First-principles data

| Formula | Case | Theory | Remark | Net s spin on the atom (in its PAW sphere) [electrons] | Net p spin on the atom (in its PAW sphere) [electrons] | Net d spin on the atom (in its PAW sphere) [electrons] |
|---|---|---|---|---|---|---|
| amorphous InGaZnO$_{4}$ cooled from the melt at 3 K/ps | In atom (neighbours O at 2.12, 2.13, 2.16, 2.18 and 2.23 Å; nearest metal Zn at 2.90 Å; 4.95 Å from the defect) at an O vacancy (charge +1; the missing O was bonded to 1 In, 1 Ga and 1 Zn; nearest metals Ga at 1.9 Å, In at 2.1 Å, Zn at 2.2 Å, Ga at 3.6 Å and Ga at 3.7 Å) | HSE06 on r2SCAN geometries | a learned potential made the glass; this form is never the stable one in HSE06 | 0.004 | 0.002 | 0.000 |